{"compound": "KMg2Cd2As3", "space_group": "#166", "method": "r²SCAN+rVV10", "formation energy [eV atom⁻¹]": -0.58}
{"compound": "Ba2CuAl4Si3", "space_group": "#115", "method": "r²SCAN", "Al–Si nearest-neighbor distance [Å]": 2.56, "Cu–Al nearest-neighbor distance [Å]": 2.56, "Ba–Cu nearest-neighbor distance [Å]": 3.41}
{"compound": "Rb2WClF6", "space_group": "#1", "method": "r²SCAN+U shifted to the HSE06 gap", "computed absorption onset relative to the band gap [eV]": 0.37, "E_onset (direct absorption, α = 10/μm) [eV]": 6.39, "α_dir(589 nm) [per μm]": 0.00, "ideal solar cell efficiency η (thickness L = 0.5 μm, direct absorption) [%]": 7.9}
{"compound": "CaCu2GaF8", "space_group": "#12", "method": "r²SCAN+U", "Ga–F nearest-neighbor distance [Å]": 1.90, "Cu–F nearest-neighbor distance [Å]": 1.96, "Ca–F nearest-neighbor distance [Å]": 2.18}